First-principles data

According to r2SCAN, CsRbK2OI2 (No. 107) (remark: doubtful) has a direction-averaged hole mass mh (harmonic mean) of 2.058 m_0.

At the PBEsol level, FeGaSi (No. 216) (using the FeGaGe cell parameters) shows a lowest optical phonon frequency at Γ (imaginary shown as negative) of 204.0 cm⁻¹.

At the LDA level, chalcopyrite cadmium tin arsenide ([110] axis strained uniaxially by +2%) (remark: without LO-TO splitting) shows a highest-frequency Γ mode without LO–TO splitting of 225 cm⁻¹.

According to MACE-MPA-0 (machine-learned potential), Li2BaZrO4 (No. 121) has an elastic stiffness coefficient c44 of 20.24 GPa, a Poisson's ratio from the Hill-averaged bulk and shear moduli of 0.312, a longitudinal acoustic velocity (polycrystalline average) of 4.835 km s⁻¹, a polycrystalline transverse sound velocity of 2.529 km s⁻¹ and a θD from elastic constants of 344.1 K.

According to LDA, MgVI4 (No. 166) ([11-20] axis strained uniaxially by +3.6%) has a cell volume per atom of 31 Å^3/atom.

At the r²SCAN+rVV10+SOC level, Pb2S3 (No. 12) shows a cell volume per atom of 27 Å^3/atom.

At the HSE06 level, Mo2Sn3Si (No. 42) (remark: without LO-TO splitting) shows a highest-frequency Γ mode without LO–TO splitting of 259 cm⁻¹.

According to PBEsol, Cd2Mg2S3Se (R3m) has a ΔHf of -1.0 eV atom⁻¹.

According to revTPSS, HfTiCu (No. 129) (remark: doubtful: it includes the strain energy of another functional's geometry) has a ΔHf of -0.1 eV atom⁻¹.

At the PET-OMat-S (machine-learned potential) level, LiYPdSi (No. 216) shows a ΔHf of -0.7 eV atom⁻¹.

At the r²SCAN+D3(BJ) level, SnPtS2Se2 (C2/m) (+1.6% uniaxial strain along [001]) shows a lowest optical phonon frequency at Γ (imaginary shown as negative) of 87.29 cm⁻¹.

At the r2SCAN level, GaAl2N2P (No. 156) ([11-20] axis strained uniaxially by -0.75%) shows a cell volume per atom of 14 Å^3/atom.

At the HSE06 level, Sr2NbO4 (No. 139) (+2% strain along the [110] axis, no transverse cell relaxation) shows a lowest optical phonon frequency at Γ (imaginary shown as negative) of 75.34 cm⁻¹.

At the r²SCANh level, AcInSe2 (No. 11) shows a calculated lowest direct band-gap energy E_dir of 2.332 eV.

According to PBEsol, ScGaAlN3 (No. 107) ([001] axis strained uniaxially by +1.6%) has a cell volume per atom of 10 Å^3/atom.

According to r2SCAN, Hg4Se3Te (No. 166) (remark: doubtful) has a N(E) within ~0.2 eV of EF of 0.446 states/eV per atom.

At the HSE06 level, IrCd2 (No. 225) shows a N(E) within ~0.2 eV of EF of 0.307 states/eV per atom and a mean Fermi speed of 7.954 10⁵ m/s.

According to PET-OMAD-S (machine-learned potential), BN (boron nitride) (No. 216) has a longitudinal acoustic velocity (polycrystalline average) of 15.20 km s⁻¹, a polycrystalline transverse sound velocity of 9.782 km s⁻¹ and a θD from elastic constants of 1774 K. As measured, BN (F-43m) has a longitudinal speed of sound of 16000 m/s (zinc blende, orientational average, inelastic X-ray scattering), a transverse speed of sound of 10780 m/s (zincblende, orientational average, from measured elastic moduli) and a Debye temperature of 1700 K (zincblende, derived from infrared spectrum, infrared spectroscopy).

According to DD-RSH-CAM, AsOBr (No. 129) (using the SbOBr cell parameters) has a calculated lowest direct band-gap energy E_dir of 1.905 eV.

At the PET-MAD-S 1.6 (machine-learned potential) level, CsMgTlF4 (No. 107) shows an elastic stiffness coefficient c44 of 3.72 GPa and a Poisson's ratio from the Hill-averaged bulk and shear moduli of 0.348.

At the r2SCAN level, Sc2GaAlN4 (No. 123) (+1.2% biaxial strain parallel to (001)) shows a cell volume per atom of 10 Å^3/atom.

At the LDA level, HfTiSi4 (No. 12) shows a N(E) within ~0.2 eV of EF of 0.566 states/eV per atom.

According to AM05, CrCuAl (No. 129) has a N(E) within ~0.4 eV of EF of 0.475 states/eV per atom.

According to HISS, RuCd2 (No. 140) (using the RuSn2 cell parameters) has a calculated VBM–CBM gap of 0.0 eV.